Calculated properties

| formula | case | method | remark | result |
|---|---|---|---|---|
| amorphous InGaZnO4 (cooled at 3 K/ps) | O atom (bonded to 2 Ga and 1 Zn; 2.63 Å from the defect) at interstitial H (charge -1; as a hydroxyl; nearest metals Zn at 2.3 Å, Zn at 2.6 Å, Zn at 2.6 Å, In at 2.7 Å and Zn at 2.9 Å) | LAK on r²SCAN geometries | such values missed their lab check; a learned potential made the glass; metals trap two of the electrons, and in HSE06 such forms are almost never as stable as charge +1; includes a lasting rearrangement of the glass | quadrupole coupling C_Q of ¹⁷O 4.69 MHz |
| Σ19 (331)[1-10] symmetric tilt grain boundary in CsCl-type IrAl | - | DFT-r2SCAN | not checked against measurements | grain boundary energy 1.665 J/m²; excess volume per area 0.47 Å |